Computed values

HSE06 gives substitutional Se replacing the dangling-bond N of the Ga3 back-bonded site near a Si₃N₄–polar GaN interface (1.1 Å into the GaN from interface 2, the N face, (000-1), of GaN against Si3N4) (remark: one site in one model; a metastable level; the defect moves or rebonds away from this site; the carrier is trapped on other atoms nearby; its depth differs with its charge; this method missed its lab check) a defect transition level (+2/+1) above EV of GaN of 1.56 eV.

HSE06 on r²SCAN geometries predicts that an O atom (bonded to 4 Zn at 1.86 to 2.08 Å) in a-GaZnO (Ga:Zn = 1:2) (defect-free, quenched sample 6) (remark: such values missed their lab check; a learned potential made the glass) has a nuclear quadrupole coupling constant C_Q of ¹⁷O of 3.60 MHz.